With DFT (r2SCAN), we obtain for rhombohedral V2GeN (R-3m, #166) an antiferromagnetic ordering temperature of 791 K, a T_ord (mean field) of 1050 K, a paramagnetic Curie temperature θp of -594 K, a bandwidth of the spin-wave dispersion of 423 meV, a largest spin-wave velocity of 140 km s⁻¹ and a spin-wave velocity along the slowest direction of 72 km s⁻¹.